| Compound | System | Functional | Remark | Result |
|---|---|---|---|---|
| amorphous SiO2 with 4.1 OH per nm² | reaction O-[C2H6ClSi]* + Hf(NMe2)4 → O-Hf(NMe2)3* + [C2H6ClSi]NMe2 (Hf(NMe2)4 = tetrakis(dimethylamido)hafnium) at a full inhibitor layer of dichlorodimethylsilane (bound by SiMe2Cl2 + H* → SiC2H6Cl* + HCl; 2.8 per nm²), 1.45 nm² cell | rev-vdW-DF2//r2SCAN+rVV10 | not checked against measurements; one patch of a glass that a learned potential made; the slab has a lower form | E(adsorbed products) − E(separated reactants) 0.73 eV; overall energy change of reaction from isolated reactants to isolated products -0.50 eV |
| clean Mo(110) surface | reaction MoCl5 → MoCl4* + Cl* at a full inhibitor layer of N,N-dimethylaniline (bound by PhNMe2 → C8H10N* + ½ H2; 2.0 per nm²), 1.54 nm² cell | r2SCAN+rVV10 | not checked against measurements | E(adsorbed products) − E(separated reactants) -3.00 eV |
| elementary step HCOOH* + * → CHOH* + O* on Ru(101̄5) | - | r2SCAN+rVV10//rev-vdW-DF2 | not checked against measurements | ΔrE for separately adsorbed species -0.57 eV |
| elementary step CH₃CH₂OH* + * → CH₃CHOH* + H* on Rh(111) | - | rev-vdW-DF2 | not checked against measurements | ΔrE for separately adsorbed species -0.14 eV |
| bare W(110) | reaction [S]* + SiH(NMe2)3 → NMe2* + [S]SiH(NMe2)2* (SiH(NMe2)3 = tris(dimethylamino)silane) at a full inhibitor layer of butanethiol (bound by BuSH → C4H9* + S* + ½ H2; 2.7 per nm²), 1.48 nm² cell | rev-vdW-DF2//r2SCAN+rVV10 | not checked against measurements | E(adsorbed products) − E(separated reactants) 1.02 eV |
| decomposition of chemisorbed or physisorbed TiCl₄ to surface-bound TiCl₃ and Cl on N/Ti-terminated TiN(100) | - | RPBE//rev-vdW-DF2 | this method puts whole depositions too far uphill | ΔrE for separately adsorbed species 0.67 eV |
| the reaction cyclo[CCCH2CH2CHCCH2CH]* → CCH2CH2CHCCH2CHC* on Ir(211) | - | rev-vdW-DF2 | not checked against measurements | ΔrE for separately adsorbed species -0.14 eV |